formula & case & functional & remark & result \\
\hline
TiN(111) with θ(O) = 1 at the next N sites and θ(H) = 1/3 on top of the O & reaction O-H* + Ru(C6H6)(chd) → O-Ru(C6H6)(chd·H)* (Ru(C6H6)(chd) = (benzene)(1,3-cyclohexadiene)ruthenium), 0.93 nm² cell & optB88-vdW//r2SCAN+rVV10 & r2SCAN+rVV10 missed its lab check on barriers; a lower path may exist; the saddle may be that of another motion & activation barrier (from the adsorbed state) 1.43 eV; transition-state energy (relative to the separated reactants) 0.38 eV \\
bare Mo(110) & reaction AlCl3 → AlCl* + Cl* + Cl* at a full inhibitor layer of aniline (bound by aniline → C6H6N* + ½ H2; 2.6 per nm²), less one molecule per cell,, 1.54 nm² cell & r2SCAN+rVV10 & not checked against measurements & transition-state energy (relative to the separated reactants) -2.92 eV; activation barrier (from the adsorbed state) 0.39 eV; reaction energy (from the separated reactants to the adsorbed products) -3.14 eV \\
bare Cu(111) slab & reaction Hf(NMe2)4 → C8H23HfN4* + H* (by C-H scission; Hf(NMe2)4 = tetrakis(dimethylamido)hafnium) at a full inhibitor layer of 1,3-diisopropylimidazol-2-ylidene (bound by IiPr → IiPr*; 1.3 per nm²), less one molecule per cell,, 1.48 nm² cell, gas at 10 Pa & transition-state theory on rev-vdW-DF2//r2SCAN+rVV10 & not checked against measurements; an unconfirmed saddle; with estimated vibrations & Arrhenius activation energy of the reaction from the adsorbed state (250 °C) 0.72 eV; log10 of the rate constant of the reaction from the adsorbed state in s⁻¹ (250 °C) 6.2; log10 of the reaction probability per collision (250 °C) -7.1 \\
amorphous SiO2 with 4.1 F per nm² & reaction MoOCl4 → MoOCl3* + Cl*, 1.45 nm² cell & optB88-vdW//r2SCAN+rVV10 & r2SCAN+rVV10 missed its lab check on barriers; one patch of a glass that a learned potential made; the slab has a lower form & activation barrier (from the adsorbed state) 2.76 eV; transition-state energy (relative to the separated reactants) 1.90 eV \\
bare Ru(0001) slab & tricarbonyl(trimethylenemethane)ruthenium adsorbed on a full inhibitor layer of butylamine (bound by BuNH2 → C4H10N* + ½ H2; 2.5 per nm²), 1.57 nm² cell & transition-state theory on r2SCAN+rVV10 & not checked against measurements; it binds more strongly between the inhibitors; with estimated vibrations & Arrhenius activation energy of molecular desorption (250 °C) 0.52 eV; log10 of the prefactor of molecular desorption in s⁻¹ (250 °C) 17.6; log10 of the rate constant of molecular desorption in s⁻¹ (150 °C) 11.4; log10 of the rate constant of molecular desorption in s⁻¹ (250 °C) 12.6 \\
amorphous Al2O3 with 7.2 OH per nm² & reaction [C8H17O3P]H* + MoCl5 → [C8H17O3P]MoCl4* + HCl at a full inhibitor layer of octylphosphonic acid (bound by OctPO3H2 → OctPO3H2*; 4.5 per nm²), less one molecule per cell,, 1.11 nm² cell & optB88-vdW//r2SCAN+rVV10 & not checked against measurements; from a constrained structure, not a true saddle; one patch of a glass that a learned potential made; the products lie above the transition state; the reference layer relaxed to a lower form; the slab has a lower form & transition-state energy (relative to the separated reactants) -0.86 eV \\
a-MoO₃ surface (4.1 OH nm⁻²) representing the native oxide of molybdenum & reaction O-H* + MoO2Cl2 → O-MoO2Cl* + HCl at a full inhibitor layer of pyridine (bound by pyridine → C5H4N* + H*; 2.0 per nm²), less one molecule per cell,, 1.46 nm² cell, gas at 10 Pa & transition-state theory on HSE06-D3(BJ)//r2SCAN+rVV10 & not checked against measurements; a lower path may exist; from a constrained structure, not a true saddle; one patch of a glass that a learned potential made; the constraint may raise the top; with estimated vibrations & log10 of the reaction probability per collision (400 °C) -7.1 \\
bare W(110) & reaction Hf(NMe2)4 → C8H23HfN4* + H* (by C-H scission; Hf(NMe2)4 = tetrakis(dimethylamido)hafnium) at a full inhibitor layer of butylsilane (bound by SiH3(nBu) → SiC4H11* + ½ H2; 4.7 per nm²), 1.48 nm² cell & rev-vdW-DF2//r2SCAN+rVV10 & not checked against measurements; a product has no bond to the surface, and might desorb & reaction energy (from the separated reactants to the adsorbed products) 1.27 eV \\
OH/4H-SiC(0001) (one OH on every first-layer Si) & tricarbonyl(2,3-dimethylbutadiene)ruthenium adsorbed, 0.98 nm² cell & rev-vdW-DF2//r2SCAN+rVV10 & not checked against measurements; on the hexagonally stacked one of this polytype's two terraces & molecular adsorption energy (negative if bound) -0.50 eV \\
OH-covered m-HfO₂(-111) (terminal hydroxyls: 2.3 nm⁻², bridging hydroxyls: 2.3 nm⁻²) & reaction [C4H9S]* + MoO2Cl2 → Cl* + [C4H9S]MoO2Cl* at a full inhibitor layer of butanethiol (bound by BuSH + OH* → C4H9S* + H2O; 3.8 per nm²), less one molecule per cell,, 1.31 nm² cell & rev-vdW-DF2//r2SCAN+rVV10 & not checked against measurements; in the adsorbed product the ligand only bridges to the surface & reaction energy (from the separated reactants to the adsorbed products) -1.55 eV \\
wurtzite CoO(0001) with 5.7 bridging OH per nm² (a model of cobalt's native oxide) & reaction [C2H5O]* + Ru(tmm)(CO)3 → [C2H5O]Ru(tmm)(CO)2* + CO (Ru(tmm)(CO)3 = tricarbonyl(trimethylenemethane)ruthenium) at a full inhibitor layer of ethanol (bound by EtOH + OH* → C2H5O* + H2O; 5.7 per nm²), less one molecule per cell,, 1.40 nm² cell & optB88-vdW//r2SCAN+rVV10 & not checked against measurements; from a constrained structure, not a true saddle; other bonds change too; this method nearly closes the oxide's gap & transition-state energy (relative to the separated reactants) 2.72 eV; activation barrier (from the adsorbed state) 3.20 eV \\
non-crystalline Si₃N₄ with areal densities of 4.3 F and 4.3 NH per square nanometre & reaction N-H* + Hf(OtBu)4 → N-Hf(OtBu)3* + tBuOH (Hf(OtBu)4 = tetrakis(tert-butoxo)hafnium), 1.16 nm² cell & ωB97M-V//r2SCAN+rVV10 & not checked against measurements; its edge-sharing tetrahedra may be unusually reactive; one patch of a glass that a learned potential made; the slab has a lower form & reaction energy (from the separated reactants to the adsorbed products) -1.47 eV; reaction energy (from the separated reactants to the separated products) -0.56 eV; desorption energy of the gaseous product 0.91 eV \\
Si(100)-(2×1) surface with one OH and one H per dimer and all OH groups aligned on one side of the row & reaction Si-H* + Ru(tmm)(CO)3 → Si-Ru(CO)3(tmm·H)* (Ru(tmm)(CO)3 = tricarbonyl(trimethylenemethane)ruthenium) at a full inhibitor layer of (dimethylamino)trimethylsilane (bound by SiMe3(NMe2) + H* → SiC3H9* + C2H7N; 3.4 per nm²), less one molecule per cell,, 1.18 nm² cell & optB88-vdW//r2SCAN+rVV10 & not checked against measurements & reaction energy (from the separated reactants to the adsorbed products) 0.77 eV \\
hydroxylated w-ZnO(0001) with 5.6 bridging OH nm⁻² & bis(ethylcyclopentadienyl)ruthenium adsorbed on a full inhibitor layer of butanethiol (bound by BuSH + OH* → C4H9S* + H2O; 5.5 per nm²), 1.44 nm² cell, gas at 10 Pa & transition-state theory on r2SCAN+rVV10 & not checked against measurements; the polar slab has an unscreened field; with estimated vibrations & log10 of the equilibrium fractional coverage by the intact molecule, ignoring reactions (250 °C) -10.5 \\
amorphous Ta₂O₅ with 4.7 OH/nm² after Ru(chd)(CO)₃ → Ru(chd)(CO)₂* + CO & H2 adsorbed, 1.27 nm² cell & optB88-vdW//r2SCAN+rVV10 & not checked against measurements; one patch of a glass that a learned potential made; the precursor's own reaction is doubtful; the slab has a lower form & molecular adsorption energy (negative if bound) -0.11 eV \\
Ru(0001) surface covered by disordered RuO₂ with 3.8 OH/nm² (Ru native-oxide model) & reaction O-H* + Mo(NMe2)4 → O-Mo(NMe2)3* + HNMe2 (Mo(NMe2)4 = tetrakis(dimethylamido)molybdenum), 1.57 nm² cell & r2SCAN+rVV10 & one patch of a glass that a learned potential made & H-N distance at the transition state (a bond that the reaction forms) 1.40 Å; Mo-O distance at the transition state (a bond that the reaction forms) 1.96 Å; O-H distance at the transition state (a bond that the reaction breaks) 1.10 Å; Mo-N distance at the transition state (a bond that the reaction breaks) 2.18 Å; lower bound on the transition state's imaginary frequency 376 cm-1; zero-point correction to the transition-state energy (relative to the separated reactants) 0.06 eV \\